Q: What does r²SCAN+rVV10 give for the ligand transfer F* + BCl3 → Cl* + BFCl2, which hands Cl to the added Zr atom (originally bonded to 6 F) on β-ZrF4(100) plus one ZrF4 formula unit (1.54 nm² supercell)?
A: The bond length of the newly formed Cl–Zr bond in the product state is 2.35 Å.